[DFT (PBEsol)] Ga2Ca, (10-10)-oriented slab, about 8 Å thick, with indium in place of the outermost gallium (remark: doubtful): DOS within ~0.2 eV of EF = 0.541 states/eV per atom
[DFT (PBE)] rhombohedral Hf2CN (R-3m), (11-20) slab, film thickness 4.8 Å: DOS within ~0.2 eV of EF = 0.441 states/eV per atom
[DFT (PBEsol)] PdPtGeSi (Pmn21), (100) surface, 3.6 Å film: DOS within ~0.2 eV of EF = 0.581 states/eV per atom
[DFT (PBEsol)] Co2AgCu (Cm): DOS within ~0.2 eV of EF = 0.898 states/eV per atom, average vF = 2.891 10⁵ m/s, spin polarization ratio near the Fermi energy = -62.86 %, largest local magnetic moment (spin contribution) = 1.655 μB
[r2SCAN+rVV10] PdNiSi2 (Pmn21), (100) surface, 5.1 Å film: DOS within ~0.2 eV of EF = 0.351 states/eV per atom
[r2SCAN meta-GGA] orthorhombic W2Ta2CN3 (Imm2): DOS within ~0.2 eV of EF = 0.247 states/eV per atom
[BLYP] monoclinic NiPdGe2 (P2_1/m): DOS within ~0.2 eV of EF = 0.315 states/eV per atom
[DFT (PBEsol)] HfTiN2 (P-3m1), (10-10) surface, 5.3 Å film: DOS within ~0.2 eV of EF = 0.300 states/eV per atom
[DFT (PBE)] cubic NiSi2 (Fm-3m): DOS within ~0.2 eV of EF = 0.294 states/eV per atom, average vF = 6.606 10⁵ m/s
[DFT (PBE)] hexagonal Ru3Mo (P6_3/mmc), (0001) slab, film thickness 4.3 Å: DOS within ~0.2 eV of EF = 1.141 states/eV per atom
[DFT (PBEsol)] trigonal Sn2CuCo (P-3m1), (11-20) slab, film thickness 7.9 Å: DOS within ~0.2 eV of EF = 0.758 states/eV per atom
[DFT-LDA] orthorhombic Cu2Y (Imma), (1 0 0) slab, film thickness 6.4 Å: DOS within ~0.2 eV of EF = 0.738 states/eV per atom
[DFT (PBE)] D022 Ni3V, (1 0 0) slab, film thickness 7.0 Å: DOS within ~0.2 eV of EF = 1.226 states/eV per atom
[DFT-LDA] tetragonal Al2CuCo (P4/mmm), (1 1 0) slab, film thickness 8.1 Å: DOS within ~0.2 eV of EF = 0.563 states/eV per atom, largest local magnetic moment (spin contribution) = 0.000 μB
[DFT (PBEsol)] hexagonal WTiN2 (P-6m2), (11-20) slab, film thickness 8.5 Å: DOS within ~0.2 eV of EF = 0.536 states/eV per atom
[DFT-LDA] tetragonal VHfSi (P4/nmm), (1 0 0) slab, film thickness 5.4 Å: DOS within ~0.2 eV of EF = 1.057 states/eV per atom